Calculations on trigonal AlPaGeO6 [#163] with r²SCAN yield a cell volume per atom of 11 A^3/atom.

With r²SCAN, we obtain for PrFeGe3 [I4mm] an iron electric field gradient (Vzz) of 0.43 ×10²¹ V/m² and an iron electric field gradient (EFG) asymmetry parameter of 0.00.

With r²SCAN+rVV10, we obtain for BaCuTaSe4 [P21/m] an occupied Se 4p band center relative to the valence band maximum of -2.97 eV.

With r²SCAN, we obtain for monoclinic Y2Zr4In3N3 [#15] a product of resistivity and electron mean free path along the least favourable axis of 79.4 ×10⁻¹⁶ Ω m².